* Ca₃In₂O₆ [I4/mmm]: PBEsol formation energy -2.22 eV/atom